Computed values

HSE run on alpha-Al2O3, complex of Ge substituting for Al and Y substituting for Al (Ge_Al–Y_Al), in its lowest form at each charge (remark: not checked against measurements) finished: relaxation volume (charge -1, Fermi level at the valence band top) = 24.5 Å³, relaxation volume (charge -1, Fermi level at the conduction band bottom) = 16.3 Å³, slope of the formation energy with tensile biaxial strain in the (001) plane (charge -1, Fermi level at the valence band top) = -909 meV/%, slope of the formation energy with tensile strain under uniaxial stress along [100] (charge -1, Fermi level at the valence band top, minimum over orientations) = -331 meV/%, slope of the formation energy with tensile strain under uniaxial stress along [100] (charge -1, Fermi level at the valence band top, maximum over orientations) = -306 meV/%